{"compound": "(101)-oriented alpha-cristobalite SiO2 with a silanol number of 4.9 OH/nm2 (all single silanols)", "system": "reaction Ta-O-H* + InMe3 → Ta-O-InMe2* + CH4 (next cycle's ligand exchange; following O-H* + TaCl5 → O-TaCl4* + HCl and then O-TaCl4* + H2O → O-TaCl3(OH)* + HCl and then O-TaCl3(OH)* + H2O → O-TaCl2(OH)2* + HCl and then O-TaCl2(OH)2* + H2O → O-TaCl(OH)3* + HCl and then O-TaCl(OH)3* + H2O → O-Ta(OH)4* + HCl; the grafted Ta is bonded to one O and one OH of the surface), in-plane supercell area of 1.63 nm²", "method": "transition-state theory on HSE06-D3(BJ)//r2SCAN+rVV10 with a ωB97M-V cluster correction", "remark": "r2SCAN+rVV10 missed its lab check on barriers", "log10 of the pseudo-first-order rate constant (s⁻¹) for reaction of a free site with the gas at 1 Torr and 400 °C": 3.9, "lg(k/s⁻¹) for passage over the barrier from the adsorbed state at 100 °C": 7.6, "lg(k/s⁻¹) for passage over the barrier from the adsorbed state at 200 °C": 8.5, "lg(k/s⁻¹) for passage over the barrier from the adsorbed state at 300 °C": 9.2, "lg(k/s⁻¹) for passage over the barrier from the adsorbed state at 400 °C": 9.6}
{"compound": "Ge(001)-(2×1)-H surface", "system": "reaction SnCl2(g) + H* → SnHCl2* (insertion in a surface bond) at a surface Ge atom, A = 2.56 nm² per surface cell", "method": "transition-state theory on RPBE//r2SCAN+rVV10", "remark": "not checked against measurements; a lower path may exist", "log10 of the gas-surface reaction rate in s⁻¹ per free site at a reactant gas pressure of 1 Torr and 300 °C": -11.9, "log10 of the gas-surface reaction rate in s⁻¹ per free site at a reactant gas pressure of 1 Torr and 400 °C": -9.9, "log10 of the gas-surface reaction rate in s⁻¹ per free site at a reactant gas pressure of 1 Torr and 500 °C": -8.4}